{"compound": "intermetallic Ti2Ta3Mo4", "space_group": "I4/mmm, #139", "system": "(107) facet", "method": "LDA", "E_surf [J m-2]": 2.83}
{"compound": "CdAg4Si2S7", "space_group": "Cc, #9", "method": "r²SCAN", "magnetic moment per atom [μ_B/atom]": 0.00}
{"compound": "intermetallic Ta5Nb2W5", "space_group": "C2/m, #12", "system": "(001) facet", "method": "r²SCAN", "E_surf [J m-2]": 2.82}
{"compound": "Ca8Ge7MoO24", "space_group": "P-1", "method": "r²SCANh", "density [g cm⁻³]": 5.18, "decomposition energy (negative if stable) [meV atom⁻¹]": 75}